DFT results

When the recoil ejection of F from the surface of Cl-capped Si(111) (one Cl per first-layer Si) functionalized with 2.6 F per nm² by displacement of Cl (one trajectory with 6.708 eV imparted along the outward normal to F lying 0.45 Å below the uppermost atom and held to the surface by 1 F-Si bond, 1.15 nm² surface cell at 0 K) is calculated with r²SCAN molecular dynamics, the out-of-plane kinetic energy of the fluorine atom at 6.86 fs is 4.95 eV, the out-of-plane kinetic energy of the fluorine atom at 15.3 fs is 3.00 eV, the out-of-plane kinetic energy of the fluorine atom at 24.26 fs is 1.85 eV, the out-of-plane kinetic energy of the fluorine atom at 38.11 fs is 1.13 eV and the out-of-plane kinetic energy of the fluorine atom at 55.44 fs is 0.79 eV.
When the recoil ejection of F from the surface of amorphous HfO2 with 6.7 OH per nm², then modified (added HF: 0.8 per nm²) (one trajectory with 8.904 eV imparted along the outward normal to F lying 0.48 Å below the uppermost atom and held to the surface by 1 F-Hf bond, 1.19 nm² surface cell at 0 K) is calculated with r²SCAN molecular dynamics (remark: the fragment may still share charge with the slab where its flight was stopped; a learned potential made the glass), the out-of-plane kinetic energy of the fluorine atom at 5.79 fs is 7.87 eV, the out-of-plane kinetic energy of the fluorine atom at 12.06 fs is 6.53 eV, the out-of-plane kinetic energy of the fluorine atom at 17.75 fs is 5.65 eV, the out-of-plane kinetic energy of the fluorine atom at 25.09 fs is 4.80 eV, the out-of-plane kinetic energy of the fluorine atom at 33 fs is 4.17 eV and the out-of-plane kinetic energy of the fluorine atom at 39.98 fs is 3.76 eV.